HSE06 ΔSCF on r²SCAN+rVV10 geometries predicts that a surface Mg atom (bonded to 5 O, and to O of the adsorbate; 0.1 Å above the adsorbate-free surface's top heavy atom) beside intact adsorbed AlMe2(OiPr) on clean (100) surface of MgO (adsorbate coverage of 0.71 per nm²) (remark: its lab check passed, but had no case like this) has a binding energy offset of the magnesium 2p3/2 photoemission peak from the substrate's own peak of 0.42 eV.